First-principles data

With DFT (r2SCAN), we obtain for the chromium dihydride (100) surface [I4/mmm, no. 139] (terminated by a half-occupied layer of CrH2 over CrH2) an on-site magnetic moment μ of the outermost Cr atoms of 2.84 μ_B.